First-principles data

DFT-HSE06 run on Cs2SrZnI2Br4 (space group I4/mmm) finished: computed Eg = 3.5 eV
r²SCAN+D3(BJ) run on Ba2CaCl6 (space group P-62m) finished: static relative permittivity = 10